DFT (LDA) run on Sn₅Ge₃Si₄ (Pm, #6), substitutional In impurity at the Sn site (In(Sn)) (site 5 of 5), 1 in 10 finished: density of states N(E) averaged over approximately EF ± 0.4 eV = 0.140 states/eV per atom
DFT (LDA) run on HfNb₇Al₂C₆ (P3m1, #156) finished: density of states N(E) averaged over approximately EF ± 0.4 eV = 0.253 states/eV per atom
N12 run on TiNbGaAl (Pmmm), Pb substituting for Ga, 1 in 8 finished: density of states N(E) averaged over approximately EF ± 0.4 eV = 0.588 states/eV per atom
TM run on Nb₃V (Fm-3m, #225) finished: density of states N(E) averaged over approximately EF ± 0.4 eV = 1.550 states/eV per atom
DFT (r2SCAN) run on NbSi₇C₈ (P-4m2, #115), neutral vacancy on the Nb sublattice (V(Nb)), 64-atom cell finished: density of states N(E) averaged over approximately EF ± 0.4 eV = 0.128 states/eV per atom
HSEsol run on Hf3Ge2 (P4/mbm), Na substituting for Ge, 1 in 12 finished: density of states N(E) averaged over approximately EF ± 0.4 eV = 0.527 states/eV per atom
DFT (PBEsol) run on Ba₂YHfO₆ (Fm-3m, #225), substitutional vanadium impurity at the Hf site, 1 in 4 finished: density of states N(E) averaged over approximately EF ± 0.4 eV = 0.662 states/eV per atom, spin polarization around the Fermi energy = -21.99 %, M_tot per cell = 2.543 Bohr magnetons, max. atomic spin moment ms = 0.142 Bohr magnetons
DFT (PBEsol) run on Zr₂N₂Te (P-3m1, #164) finished: density of states N(E) averaged over approximately EF ± 0.4 eV = 0.134 states/eV per atom
hybrid DFT (HSE06) run on Tl₂Fe₃S₄ (C2/m, #12) finished: density of states N(E) averaged over approximately EF ± 0.4 eV = 0.358 states/eV per atom
hybrid DFT (HSE06) run on ScRh₂Pt (P4/mmm, #123), substitutional Ag impurity at the Rh site (Ag(Rh)), 12.5% Ag finished: density of states N(E) averaged over approximately EF ± 0.4 eV = 0.643 states/eV per atom
DFT (LDA) run on TiV₅Sb₂ (P-4m2, #115), neutral vanadium on the Ti site, 32-atom cell finished: density of states N(E) averaged over approximately EF ± 0.4 eV = 1.130 states/eV per atom
DFT (LDA) run on HfRuNiZn (Pmmm, #47), substitutional Co impurity at the Ni site (Co(Ni)), 1 in 8 finished: density of states N(E) averaged over approximately EF ± 0.4 eV = 0.305 states/eV per atom